With PBEsol, we obtain for the (100) facet of LaSbTe in P4/nmm, #129 (6.5 Å film) a work function of 4.30 eV. With PBEsol, we obtain for NbSb2O3 in P4/mmm, #123 a density of 7.053 g/cc, a mean NN distance of 2.173 Å, an average distance between Nb and its 4 nearest neighbours of 2.173 Å and an average distance between Sb and its 4 nearest neighbours of 2.284 Å.